DFT results

Within r²SCAN, tetragonal Ba3Lu2O6 [I4/mmm, tetragonal] is found to have a CBM effective mass of 1.13 m0.
rhombohedral Ag2CaPbCl6 [R3, rhombohedral] was studied in r²SCAN+rVV10, where its CBM effective mass equals 1.38 m0.
Within DFT-LDA, RbSnAs [P3m1] is found to have a K_0 of 32 GPa.
SbAsN6 [R3] was studied in HSE, where its calculated E_g^dir equals 1.897 eV and its hole conductivity effective mass (directional harmonic mean) equals 0.500 m0.
trigonal CaZn5S4Se2 [P3m1, trigonal] was studied in GGA-PBEsol, where its mean atomic volume equals 21.7 A^3/atom.
Within r²SCAN, monoclinic HfPt5 [P2/m, monoclinic] is found to have a D(E) averaged from about 0.4 eV below to about 0.4 eV above E_F of 0.701 states/eV per atom and a highest Γ-point phonon frequency of the simulation cell of 179.0 cm⁻¹.
trigonal Sr3Ag2Mg2P4 [P-3m1, trigonal] was studied in PET-OMAD-S (machine-learned potential), where its mean atomic volume equals 22.7 A^3/atom.
Within MACE-MPA-0 (machine-learned potential), monoclinic SrH2CaO2BrCl [Cm, monoclinic] (remark: without LO-TO splitting) is found to have a highest-frequency Γ mode without LO–TO splitting of 3712 cm⁻¹.
Within HSE, rhombohedral Sn3NO4F3 [R3, rhombohedral] (pressurized to 2.5 GPa) (remark: doubtful: two programs disagree under PBEsol) is found to have a calculated band-gap energy of 2.60 eV.
rhombohedral LiFeZr2O6 [R3, rhombohedral] was studied in r²SCAN+rVV10 (remark: doubtful), where its CBM effective mass equals 4.08 m0.
Within GGA-PBEsol, triclinic Cu2InAlS3Se [P1, triclinic] is found to have a heat of formation of -0.63 eV atom⁻¹.
monoclinic Li2YLuSeS3 [Pm, monoclinic] was studied in DFT-LDA, where its hole conductivity effective mass (directional harmonic mean) equals 0.795 m0.
Within HSE06+D3(BJ), monoclinic YLu2F3Br6 [C2/m, monoclinic] (uniaxially strained by -1% along [001]) is found to have a mean atomic volume of 26.9 A^3/atom.
Within PET-OMAD-S (machine-learned potential), trigonal In2Al4P3As3 [P3m1, trigonal] is found to have an isotropic shear modulus μ (Hill approximation) of 34.25 GPa, a Hill-averaged Young's modulus of 88.19 GPa, an elastic stiffness c11 of 118.7 GPa, an elastic stiffness c12 of 52.08 GPa, an elastic stiffness c13 of 35.30 GPa and an elastic stiffness c33 of 140.0 GPa.
triclinic Ag2CdZn3Al2S8 [P1, triclinic] was studied in GGA-PBEsol, where its heat of formation equals -0.77 eV atom⁻¹.
Within r²SCAN, tetragonal HgCdC4N4S4 [I-4, tetragonal] (fixed HgZnC4N4S4 cell) is found to have a mean NN distance of 1.472 angstrom and a ⟨d_NN⟩ (Cd site, 4-fold coordination) of 2.162 angstrom.
rhombohedral ZnSnSSe [R-3m, rhombohedral] was studied in GGA-PBEsol, where its K_0 equals 71 GPa.
monoclinic HgZn3Te2S2 [Cm, monoclinic] was studied in PET-OMAD-S (machine-learned potential), where its K_0 equals 56 GPa.
Within GGA-PBEsol, KRb3Ag4Se4 [I4mm] is found to have a frequency of the lowest Γ-point optical mode (negative values denote imaginary frequencies) of 30.92 cm⁻¹.
tetragonal La2InNiB2N2 [P-4m2, tetragonal] was studied in SevenNet-0 (machine-learned potential), where its elastic stiffness c44 equals 43.69 GPa, its Poisson's ratio from the Hill-averaged bulk and shear moduli equals 0.352, its longitudinal sound velocity v_l (polycrystalline) equals 5.276 km s⁻¹, its S-wave velocity of the polycrystalline material equals 2.522 km s⁻¹ and its Θ_D (elastic) equals 350.2 K.
Within r²SCAN, tetragonal TaFe2Rh [I4/mmm, tetragonal] (fixed CrFe2Rh cell) (remark: doubtful) is found to have a frequency of the lowest Γ-point optical mode (negative values denote imaginary frequencies) of 141.0 cm⁻¹.
tetragonal CaGa2Al2 [P4/nmm, tetragonal] was studied in PET-OMat-S (machine-learned potential), where its heat of formation equals -0.31 eV atom⁻¹.
Within r²SCAN, In3BN3P [P3m1] (-2% biaxial strain in the (11-20) plane) is found to have a lattice strain Δd/d_0 of the (11-20) planes of 1.666 %.
trigonal cadmium oxide [P3m1, trigonal] was studied in r²SCAN, where its frequency of the lowest Γ-point optical mode (negative values denote imaginary frequencies) equals 27.94 cm⁻¹.